DFT results

According to r2SCAN+rVV10, HfI4 adsorbed on clean (111) surface of platinum (1.07 nm² cell) (remark: its electronic state is in doubt) has a nearest-neighbour distance from the molecule's Hf to surface Pt of 2.58 Å, a nearest-neighbour distance from the molecule's I to surface Pt of 2.67 Å, a maximum fractional increase in the molecule's Hf-I bond length upon adsorption of 16 % and a sum of the Bader net atomic charges over the adsorbed molecule of 1.00 e.